Sc3AlO (Pm-3m) / BEEF-vdW / DOS near E$_F$ (about ±0.4 eV) 0.680 states/eV per atom
GeRh$_2$SiSr (#67) / rVV10 / DOS near E$_F$ (about ±0.4 eV) 0.528 states/eV per atom
Ag$_9$Ca$_2$Sr (#12) / HSE06 / DOS near E$_F$ (about ±0.4 eV) 0.346 states/eV per atom
Ga$_3$Pd$_2$Sr (#191), neutral strontium vacancy, supercell of 36 atoms / r²SCAN / DOS near E$_F$ (about ±0.4 eV) 0.464 states/eV per atom
C$_5$SiTa$_4$Zr$_2$ (#6), neutral carbon vacancy (site 1 of 5), supercell of 24 atoms / optB88-vdW / DOS near E$_F$ (about ±0.4 eV) 0.385 states/eV per atom
Ga$_2$N$_2$TaTi$_3$ (#156), manganese replacing titanium (site 2 of 3), 1 out of 12 / r²SCAN / DOS near E$_F$ (about ±0.4 eV) 0.406 states/eV per atom / spin polarisation of the electronic states near the Fermi level -4.61 % / M$_{tot}$ per cell 3.143 Bohr magnetons / largest atomic spin magnetic moment 3.486 Bohr magnetons
copper monoxide (#131) / SG4 / DOS near E$_F$ (about ±0.4 eV) 0.574 states/eV per atom
Ni2Ag2In5Bi (P3m1), Pb substituting for In (6-fold site), 1 in 15 / GGA-PBEsol / DOS near E$_F$ (about ±0.4 eV) 0.431 states/eV per atom